Simulation summary

With TASK, we obtain for H_i near the interfaces of the HfO₂/SiO₂/Si(110) stack (5.2 Å into the amorphous HfO2 from interface 3, the second interface of SiO2 with HfO2, bonded to 1 O at charge +1, bonded to 2 Hf at charge -1) (remark: one site in one model; its depth differs with its charge; the same calculation in HSE06 missed its lab check) an Et − Ev (+1/-1), Si of 0.45 eV.

With TASK, we obtain for a regular Si-Si bond with added H near the interface of SiO2 on Si(001) (0.2 Å into the a-SiO₂ from interface 2) (remark: one site in one model; a metastable level in HSE06; the passivant doesn't stay bonded at the defect; the defect moves or rebonds away from this site; the same calculation in HSE06 missed its lab check) an Et − Ev (+1/0), Si of 0.54 eV and an Et − Ev (0/-1), Si of 0.58 eV.

Calculations on a Si vacancy near the interface of HfO2 on Si(001) (1.7 Å into the Si from interface 1, the upper (001) face of Si against HfO2, at a site bonded to 4 Si) with HSE06 (remark: one site in one model; the carrier is trapped on other atoms nearby; not converged with the cell's size; this method missed its lab check) yield an Et − Ev (-1/-2), Si of 1.04 eV, an E_CBM(Si) − ε(-1/-2) of 0.09 eV, a -1/-2 trap level above the valence band edge of amorphous HfO₂ of 3.23 eV and a (-1/-2) charge transition level below the CBM of amorphous HfO₂ of 2.32 eV.

With HSE06, we obtain for a near-interface N vacancy with incorporated O in the Si₃N₄/Si(001) stack (distance from interface 1 into the Si: 0.1 Å) (remark: one site in one model; one charge is only metastable; this method missed its lab check) an Et − Ev (0/-1), Si of 1.20 eV.

With HSE06, we obtain for a Si dangling bond (backed by three Si) with added Cl near the interface of Al2O3 on Si(001) (0.9 Å into the Si from interface 1, the upper (001) face of Si against Al2O3) (remark: one site in one model; one charge is only metastable; a lower structure may be missing; the passivant doesn't stay bonded at the defect; the defect moves or rebonds away from this site; this method missed its lab check) an Et − Ev (-1/-2), Si of 1.24 eV.

Calculations on an O vacancy near the interface of a Hf₀.₅Zr₀.₅O₂ and SiO₂ bilayer on Si(001), Hf₀.₅Zr₀.₅O₂ outermost (1.7 Å into the amorphous SiO2 from interface 3, the second interface of SiO2 with Hf0.5Zr0.5O2, at a site bonded to 2 Si) with r2SCAN (remark: one site in one model; a metastable level in HSE06; not converged with the cell's size; the same calculation in HSE06 missed its lab check) yield an Et − Ev (+2/+1), Si of 0.64 eV.

With r2SCAN, we obtain for Si dangling bond back-bonded to two N and one O near the Si₄O₅N₂/Si(001) interface (4.1 Å into the a-Si₄O₅N₂ from interface 1) (remark: one site in one model; one charge is only metastable; the same calculation in HSE06 missed its lab check) an Et − Ev (+1/0), Si of -0.46 eV and an Et − Ev (0/-1), Si of 1.07 eV.

Calculations on a Si dangling bond (backed by two Si and one O) near the interface of ZrO2/SiO2 on Si(001) (0.5 Å into the Si from interface 4, the lower (001) face of Si against SiO2) with HSE06 (remark: one site in one model; this method failed its lab check) yield an Et − Ev (+1/0), Si of 0.26 eV, an E_CBM(Si) − ε(+1/0) of 0.87 eV, a +1/0 trap level above the valence band edge of amorphous ZrO₂ of 3.55 eV, a (+1/0) charge transition level below the CBM of amorphous ZrO₂ of 1.51 eV, a +1/0 trap level above the valence band edge of amorphous SiO₂ of 4.02 eV and a (+1/0) charge transition level below the CBM of amorphous SiO₂ of 3.45 eV.